Calculated properties

* alpha-quartz SiO2 (P3221), C on O's site next to interstitial Cu, charge 0, C1 symmetry, atom: the defect's C, with 2 Si and 1 Cu as neighbours: RPBE at r2SCAN's lattice Einstein frequency along the stiffest axis (all other atoms fixed) 1045 cm⁻¹
* diamond cubic silicon, substitutional nitrogen dopant, charge -1, C3v symmetry, atom: the defect's N, with 3 Si as neighbours: r2SCAN Einstein frequency along the stiffest axis (all other atoms fixed) 621 cm⁻¹, second-highest vibrational wavenumber from the single-atom partial Hessian (all other atoms frozen) 611 cm⁻¹, Einstein wavenumber along the softest principal axis (all other atoms fixed) 283 cm⁻¹
* beta-Si3N4 (P63/m), C on Si's site next to P on Si's site, charge 0, C1 symmetry, atom: the defect's P, with 4 N as neighbours: r2SCAN Einstein frequency along the stiffest axis (all other atoms fixed) 769 cm⁻¹, second-highest vibrational wavenumber from the single-atom partial Hessian (all other atoms frozen) 584 cm⁻¹, Einstein wavenumber along the softest principal axis (all other atoms fixed) 565 cm⁻¹
* monoclinic HfO2 (P21/c), C on O's site next to S on O's site, charge +2, at a 3-fold site of O, C1 symmetry, atom: the defect's C, with 1 O, 1 S and 2 Hf as neighbours: RPBE at r2SCAN's lattice (remark: the structure may be metastable in r2SCAN) Einstein frequency along the stiffest axis (all other atoms fixed) 758 cm⁻¹
* 4H-silicon carbide, hydrogen interstitial defect next to a chlorine atom occupying a carbon lattice site, 4H polytype, charge -1, C1 but nearly Cs symmetry, atom: the defect's H, with 4 Si as neighbours: r2SCAN Einstein frequency along the stiffest axis (all other atoms fixed) 2162 cm⁻¹, second-highest vibrational wavenumber from the single-atom partial Hessian (all other atoms frozen) 1393 cm⁻¹, Einstein wavenumber along the softest principal axis (all other atoms fixed) 1382 cm⁻¹
* sinoite (disilicon dinitride oxide), silicon vacancy defect next to an oxygen antisite on the nitrogen site, charge -3, C1 symmetry, atom: the defect's O, with 2 Si as neighbours: RPBE at r2SCAN's lattice Einstein frequency along the stiffest axis (all other atoms fixed) 1031 cm⁻¹
* m-zirconia, carbon atom occupying an oxygen lattice site next to a carbon atom occupying an oxygen lattice site, charge -2, at a 4-fold site of O and a 3-fold site of O, C1 symmetry, atom: one of the defect's two C, with 1 C and 4 Zr as neighbours: r2SCAN Einstein frequency along the stiffest axis (all other atoms fixed) 772 cm⁻¹, second-highest vibrational wavenumber from the single-atom partial Hessian (all other atoms frozen) 727 cm⁻¹, Einstein wavenumber along the softest principal axis (all other atoms fixed) 541 cm⁻¹